Within BEEF-vdW on rev-vdW-DF2 geometries, an ordered monolayer of the thiol C6H6S (R-SH → RS* + H*, R = phenyl, H* on a surface anion) on clean (100) facet of MgO (surface density 3.25 molecules per nm², 2 in each cell) (remark: this kind of calculation missed its lab check; such changes were mostly too negative; protons moved, so the layer isn't quite the equation's product) is found to have a ΔWF upon coating (vacuum-level offset, band bending not included) of 0.61 eV.
A surface O atom (bonded to 2 Hf; accepting an H bond from N; 1.3 Å below the adsorbate-free surface's top heavy atom) beside reacted Al(NMe2)3 (turned into C6H19AlN3 (with H from the slab, on Hf and O)) on amorphous HfO2 with 6.7 OH groups/nm² (adsorption density 0.84 nm⁻²) was studied in PBEsol ΔSCF on r2SCAN+rVV10 geometries (remark: its lab check passed, but had no case like this; one small patch, and a learned potential made the glass; other products may be lower), where its BE(O 1s) relative to E_vac of the surface prior to adsorption (single-line experimental calibration) equals 534.45 eV and its O 1s binding energy shift relative to the substrate peak equals -0.06 eV.
BCl3/GaN(10-10) with Ga–F capping on every top Ga and N–H capping on every top N (non-dissociative adsorption, θ = 1.01 nm⁻²) was studied in r2SCAN+rVV10 (remark: at best metastable, as a reacted form is lower in r2SCAN+rVV10), where its min. nonbonded d(B···F), B in adsorbate, F in surface equals 2.65 Å and its largest B-Cl bond length change, adsorbed minus free molecule equals 0.014 Å.
The Ca_{Al}–C_{Al} complex in alpha-alumina in R-3c, rhombohedral (charge -1, spin 1/2, about C1 symmetry, nucleus: Al with 6 O at 1.80 to 2.10 Å, 3.16 Å from the atom with the most spin) was studied in r2SCAN on HSE06 geometries, where its ²⁷Al quadrupolar coupling constant equals 5.26 MHz and its ∫(ρ↑ − ρ↓) dV over the atom's Voronoi cell equals 0.007 electrons.
the reaction Ti(CH3)Cl3* → Ti(CH2)Cl3* + H* on Si-terminated C54-TiSi2(111) precovered with 3.7 N(CH3)2 per nm² (1.36 nm² cell) was studied in r2SCAN+rVV10//rev-vdW-DF2 (remark: the same calculation in rev-vdW-DF2 missed its lab check on clean surfaces' barriers; the barrier may be far too high, as the path may not begin at the reactant's lowest pose; it binds differently on the clean surface), where its change in transition-state energy from the clean surface, with both energies relative to the gas equals 0.80 eV.
Within HSE06 hybrid DFT, vanadium on Mo's site beside O on Te's site in free-standing monolayer 2H-MoTe2 (remark: the defect holds the carrier little better than the perfect sheet does; such values missed their lab check) is found to have a (1-/2-) thermodynamic transition level above the valence band edge of 1.71 eV, a (1-/2-) thermodynamic transition level below the conduction band edge of -0.14 eV and an ε(-1/-2) vs. vacuum of -3.50 eV.
A C atom (in C5H7O2; bonded to 3 H and C; one of 2 alike) of reacted acetylacetone (enol) (split into C5H7O2 (on La) and H (on O)) on hydroxylated h-La2O3(0001) with 10.0 OH nm⁻² (adsorption density 0.83 nm⁻²) was studied in r2SCAN ΔSCF on r2SCAN+rVV10 geometries (remark: not checked against measurements; one of several forms of this termination; the surface is metastable, as it has a lower form; other products may be lower), where its initial-state part of the C 1s shift (relative to C bonded to 3 H and C in gaseous Hacac, a mean over 2 such atoms) equals -0.72 eV.
gaseous TiF3(OH) (name: trifluoro(hydroxo)titanium) was studied in G0W0@ωB97X-D3(BJ)//ωB97X-D3(BJ) (remark: not checked against measurements), where its EB of occupied level 7 (numbered from the HOMO, degenerate levels grouped) equals 18.3 eV, its EB of occupied level 8 (numbered from the HOMO, degenerate levels grouped) equals 31.7 eV and its EB of occupied level 9 (numbered from the HOMO, degenerate levels grouped) equals 36.3 eV.
An O atom (bonded to 4 In; 3.16 Å from the defect) at two interstitial H from a split H2 (charge 0; as one H on metal and a hydroxyl; the metals nearest to either H are In at 1.9 Å, In at 2.0 Å, In at 2.5 Å, In at 2.6 Å and In at 2.7 Å) in amorphous InGaZnO_x (In/Ga/Zn molar ratio 10/1/1) was studied in r2SCAN meta-GGA (remark: such values missed their lab check; a learned potential made the glass), where its ¹⁷O quadrupolar coupling constant C_Q equals 2.43 MHz and its quadrupole asymmetry parameter η equals 0.56.
Within r2SCAN+rVV10, Co 5-mer on Si(111) with a complete CH3 termination of one CH3 on every top Si atom (lowest total energy among the structures sampled, no cluster-surface reaction) (remark: this method missed its lab check; may include a change of the surface itself; an atom lies within the surface; the lowest form lies wholly beneath the top layer) is found to have a binding energy per atom relative to isolated adatoms (positive = bound) of 0.66 eV, an energy required to detach a single atom from the cluster onto the bare surface as an isolated adatom of 1.14 eV, a cluster binding energy per atom with respect to atoms in vacuum (> 0 if bound) of 3.93 eV and a dissociation energy into adsorbed 3-atom and 2-atom clusters of 1.82 eV.
Within rev-vdW-DF2, Rh-doped Ru(0001) (one substitutional dopant, site 4.2 Å below the surface) (remark: this method missed its lab check on pure metals) is found to have an E_f(Rh_Ru) with respect to solid Rh and Ru of -0.05 eV.
the gas-phase silylation NbBr5 + SiHCl3 → Nb(SiCl3)Br4 + HBr was studied in ωB97X-D3(BJ), where its Δ‡S at 298 K and 1 bar (singlet PES, referenced to separated reactants) equals -184.5 J/(mol K) and its zero-point energy correction to the activation enthalpy from separated reactants (singlet pathway) equals -4.7 kJ mol⁻¹.
A Zn atom (bonded to 5 O; 3.12 Å from the defect) at an O vacancy holding one H (charge +1; as H on metal; the missing O was bonded to 4 In; nearest metals In at 2.1 Å, In at 2.2 Å, In at 2.4 Å, In at 2.7 Å and Zn at 3.0 Å) in amorphous InGaZnO_x (In/Ga/Zn molar ratio 2/1/3) was studied in r2SCAN meta-GGA (remark: not checked against measurements; a learned potential made the glass; without the cell's charged background, about 0.2 eV higher per unit of positive charge; with the core hole its sign may differ), where its ΔEB(Zn 1s, initial state) with respect to the pristine-film Zn average equals -0.15 eV and its Zn 1s BE shift (initial state only, same atom, defective minus pristine) equals 0.09 eV.
Within rev-vdW-DF2, SiH2CH3 adsorbed on the PF3-precovered (4.3 nm⁻²), Co/Si-terminated CoSi(100) surface (surface cell area 1.17 nm²) is found to have a nearest-neighbour Si_ads–Co_surf distance of 2.33 Å, a shortest bond between an Si atom of the adsorbate and an Si atom of the surface of 2.40 Å, a nearest-neighbour H_ads–Co_surf distance of 1.58 Å, a largest C-H bond length inside the adsorbate of 1.10 Å, a C-Si bond length of the adsorbed species of 1.87 Å and a largest Si-H bond length inside the adsorbate of 1.68 Å.
Within ωB97M-V/SMD//B3LYP-D4, aqueous-phase scission of the Si-N linkage of the cluster Si(NHSiH3)(NH2)2-NH2 (model for Si3N4) by HO2⁻, keeping the anion's O-O bond unbroken (associative attack at 1 molar etchant, with 3 more water molecules included explicitly) (remark: this method missed its lab check) is found to have a relative Gibbs energy of the pre-reactive complex (25 °C, separated reactants as zero) of 20.0 kJ mol⁻¹, a ΔG_TS1 relative to the sum of the isolated reactants (Si–O bond making, T = 25 °C) of 38.9 kJ mol⁻¹, a relative free energy ΔG of the adduct IM1 at 25 °C (separated reactants taken as zero) of 35.2 kJ mol⁻¹, a G_rel of the 2nd TS (H transfer, 25 °C, reference: reactants at infinite separation) of 37.5 kJ mol⁻¹, a ΔG of the second intermediate vs. separated reactants (adduct, 25 °C) of 10.5 kJ mol⁻¹ and a free energy of the third transition state (Si-N bond breaking) with respect to the isolated reactants at 25 °C of 10.7 kJ mol⁻¹.
Within r2SCAN+rVV10, HfO2 (polar orthorhombic Pca2₁) doped with Be on 3.12% of the cation sublattice and charge-balanced by vacancies on 1.56% of O sites ((001)-oriented film at +2% epitaxial strain, biaxial, one Hf31BeO63 special quasirandom structure, uniform switching through the Pbcm phase, oxygen ions passing through the cation planes) (remark: this method missed its lab check; real films switch at far lower fields) is found to have an intrinsic coercive field from max. dE/dP along the path, forward switching of 25.4 MV/cm and an intrinsic coercive field for backward switching, from the steepest slope of the energy path of 15.6 MV/cm.
the metathesis reaction SiBr4 + Ga(CH3)3 → SiBr3CH3 + Ga(CH3)2Br in the gas phase was studied in transition-state theory with Eckart tunneling on r2SCAN-D4//ωB97X-D3(BJ) (remark: not checked against measurements), where its log₁₀ of the rate coefficient in cm³ molecule⁻¹ s⁻¹ at 100 °C in the high-pressure limit equals -29.9, its log₁₀ of the rate coefficient in cm³ molecule⁻¹ s⁻¹ at 200 °C in the high-pressure limit equals -26.8, its log₁₀ of the rate coefficient in cm³ molecule⁻¹ s⁻¹ at 300 °C in the high-pressure limit equals -24.7 and its log₁₀ of the rate coefficient in cm³ molecule⁻¹ s⁻¹ at 400 °C in the high-pressure limit equals -23.2.
Within r2SCAN meta-GGA, Au interstitial migration in rutile tin dioxide (path: the lowest for long-range travel along one line, charge +1) (remark: not checked against measurements) is found to have a lowest eigenvalue of the saddle-point elastic dipole tensor relative to the orientation-averaged ground state (positive for lattice expansion) of -4.2 eV, a middle eigenvalue of ΔP = P_saddle − ⟨P_ground state⟩, with ⟨ ⟩ the average over orientations (positive for lattice expansion) of -4.2 eV and a largest eigenvalue of ΔPij = Pij(saddle) − ⟨Pij(ground state)⟩ averaged over orientations (positive for lattice expansion) of -0.9 eV.
Within HSE06 hybrid DFT, the v_{O} defect in rutile titanium dioxide (net spin moment: 0 μB for charge +2, 1 μB for charge +1) (remark: depends on the cell's size; such energies were too low in their lab check) is found to have a vertical photoionization energy for electron emission from charge state +1 of 1.28 eV.
the reaction Ti(CH3CH(CH3)O)3* → TiO(CH3CH(CH3)O)2* + CH3CHCH3* on N/Ti-terminated TiN(100) was studied in harmonic transition-state theory on rev-vdW-DF2 (remark: this method missed its lab check on barriers), where its log10 of the forward rate constant in s⁻¹ at 200 °C equals 4.4, its log10 of the forward rate constant in s⁻¹ at 300 °C equals 5.9, its log10 of the forward rate constant in s⁻¹ at 400 °C equals 7.0 and its log10 of the site-normalized backward rate constant in s⁻¹ at unit coverages, 300 °C equals 0.5.
Within r2SCAN+rVV10, the reaction Si-O + HCl → Si-Cl + H-O of one molecule with one Si-O bond in densified glassy SiO2 (local geometry of one site selected for a low transition state: Si–O 1.65 Å, Si–O–Si 116°, 4 O nearest neighbours at the attacked Si, 2 Si at the leaving O) (remark: this method missed its lab check on reaction energies; the glass is a bond-switching model) is found to have an energy of the product minus that of the free molecule plus the empty glass of 0.37 eV.
Within r2SCAN meta-GGA, a Zn atom (bonded to 4 O; 3.52 Å from the defect) at an O vacancy holding two H (charge 0; as two H on metals; the missing O was bonded to 2 In and 2 Zn; nearest metals Zn at 2.1 Å, Zn at 2.1 Å, In at 2.2 Å, In at 2.8 Å and Zn at 3.2 Å) in amorphous In-Zn oxide (In:Zn = 1:5) (remark: not checked against measurements; a learned potential made the glass; with the core hole its sign may differ) is found to have a ΔEB(Zn 1s, initial state) with respect to the pristine-film Zn average of -0.03 eV and a Zn 1s BE shift (initial state only, same atom, defective minus pristine) of -0.21 eV.
Within PBE0-D3(BJ)//ωB97X-D3(BJ), an intermediate in the gas-phase protonolysis reaction Ta(OH)3I2 + H2O → Ta(OH)4I + HI (singlet electronic state, H still bonded to O and Ta newly bonded to O, no other reacting bonds present) (remark: not checked against measurements) is found to have a H(298 K) − ΣH(free reactants, 298 K) of -27.7 kJ mol⁻¹.
perovskite CaTiO3 with 1 Mg for Ti and 2 Nb for Ti in 8 formula units (lowest arrangement found, stress-free, space group P1, pseudocubic axes a ≤ b ≤ c) was studied in DFT-LDA (remark: the same calculation in PBEsol on the r2SCAN+rVV10 structure missed its lab check), where its aa component of the electronic dielectric tensor equals 5.71, its ε∞ (E ∥ b) equals 5.74 and its c-axis electronic dielectric constant equals 5.63.